Calculated properties

We ran harmonic transition-state theory on RPBE//rev-vdW-DF2 on the reaction Mo(cyclo[CCHCHCHCHCH])(C6H6)* → Mo(C6H6)* + cyclo[CCHCHCHCHCH]* on Mo(110) (remark: the barrier may be too low, as DFT didn't follow the whole path; the barrier may be far too high, as the path may not begin at the reactant's lowest pose) and found that its log10 of the rate constant of the forward reaction in s⁻¹ at 200 °C is 8.3, its log10 of the rate constant of the forward reaction in s⁻¹ at 300 °C is 9.3, its log10 of the rate constant of the forward reaction in s⁻¹ at 400 °C is 9.9 and its common logarithm of the rate constant of the back reaction in s⁻¹ per site, at 300 °C and unit coverages is 12.0.
We ran harmonic transition-state theory on rev-vdW-DF2 on the reaction Ru(EtCp)2* → Ru(EtCp)* + (EtCp)* on Ru(10-15) (remark: this method missed its lab check on barriers) and found that its log10 of the rate constant of the forward reaction in s⁻¹ at 200 °C is 11.9, its log10 of the rate constant of the forward reaction in s⁻¹ at 300 °C is 12.0, its log10 of the rate constant of the forward reaction in s⁻¹ at 400 °C is 12.1, its common logarithm of the rate constant of the back reaction in s⁻¹ per site, at 300 °C and unit coverages is -7.3 and its log10 of the probability of reaction per surface impingement from the gas at 300 °C is 0.0.
We ran harmonic transition-state theory on rev-vdW-DF2 on OBO* → BO* + O* on Rh(211) (remark: this method missed its lab check on barriers; the barrier may be too low, as DFT didn't follow the whole path) and found that its log10 of the rate constant of the forward reaction in s⁻¹ at 200 °C is -2.9, its log10 of the rate constant of the forward reaction in s⁻¹ at 300 °C is -0.1, its log10 of the rate constant of the forward reaction in s⁻¹ at 400 °C is 1.8 and its common logarithm of the rate constant of the back reaction in s⁻¹ per site, at 300 °C and unit coverages is 2.2.